Hf4Ti3IrSi8 in Pm, #6 by r2SCAN -> average distance from Ti to its 7 nearest neighbors 2.634 Å